Crystal & Space group & Method & Field gradient Vzz (Pt) [×10²¹ V/m²] & Field gradient's asymmetry (Pt) \\
\hline
CaPt4Sn & F-43m & DFT-r2SCAN & -29.3 & 0.00 \\